Computed values

We ran TPSS on zinc-blende SiC(110) surface (hydrogen-terminated film, 13.9 Å thick) and found that its CBM depth below vacuum is 3.45 eV.

When a 2D form of Hf3S4Se2 [No. 12] (1L) is calculated with PBE0@PBE, the CBM depth below vacuum is 4.41 eV.

We ran revPBE on InGaNAs(11-20) surface [No. 156] (7.4-Å-thick slab) and found that its CBM depth below vacuum is 4.17 eV.

When the (010) surface of HfSnO4 [P21/c] (7.2 Å film) is calculated with DFT (PBEsol), the CBM depth below vacuum is 5.43 eV.